DFT results

[HSE06 hybrid DFT] MgTi₂Nb (space group P4/mmm, no. 123): electronic density of states near the Fermi level (within about 0.2 eV) = 0.902 states/eV per atom, average band velocity magnitude at EF = 3.258 10⁵ m/s
[r2SCAN meta-GGA] NbPt₂, (110) surface slab, t ≈ 10 Å, outermost Nb atoms replaced with Hf: electronic density of states near the Fermi level (within about 0.2 eV) = 0.483 states/eV per atom
[r²SCAN+rVV10] MnP-type NiSi (space group Pnma), (001) surface, 13.8 Å film: electronic density of states near the Fermi level (within about 0.2 eV) = 0.377 states/eV per atom
[PBEsol+SOC] CoNi₄(001) surface (space group I4/m, no. 87), 3.5 Å thick film: electronic density of states near the Fermi level (within about 0.2 eV) = 1.588 states/eV per atom, maximum site-projected spin moment = 1.913 μ_B, maximum absolute local orbital moment = 0.093 μ_B
[LDA (VWN)] Cr₂Mn, (0001) surface slab, ~12 Å thick ({111} of the parent cubic lattice): electronic density of states near the Fermi level (within about 0.2 eV) = 1.353 states/eV per atom
[HSE06 hybrid DFT] Pd₅Ag (space group P4/mmm, no. 123): electronic density of states near the Fermi level (within about 0.2 eV) = 1.003 states/eV per atom
[HSEsol] Hf₂B₃(100) surface (space group Cmcm, no. 63), 5.2 Å thick film: electronic density of states near the Fermi level (within about 0.2 eV) = 0.396 states/eV per atom
[mBEEF] Mo2CoB2, (100) film, about 11 Å thick: electronic density of states near the Fermi level (within about 0.2 eV) = 0.665 states/eV per atom